Task: estimate the r2SCAN with a full core hole result for an O atom (neighbours Ga at 1.93 Å (which has 4 O), Zn at 2.01 Å (5 O), Zn at 2.06 Å (4 O), In at 2.23 Å (6 O); 3.59 Å from the defect) at an O vacancy (charge +2; the missing O was bonded to 1 In and 3 Zn; nearest metals Zn at 2.0 Å, In at 2.2 Å, Zn at 2.4 Å, Zn at 2.7 Å and Zn at 3.3 Å) in InGaZnO4 (amorphous) (broadened by 1 eV, energy scale aligned to the experimental peak of ZnO) (remark: not checked against measurements; a learned potential made the glass; includes a lasting rearrangement of the glass).
Answer: oxygen K-edge photoabsorption cross section at peak 1 of 4 1.36 Mb, X-ray absorption cross-section σ at the 2nd of 4 O K-edge peaks 0.73 Mb, σ_peak (O K-edge XAS, peak 3 of 4) 0.60 Mb and oxygen K-edge X-ray absorption cross section at peak 4 of 4 0.42 Mb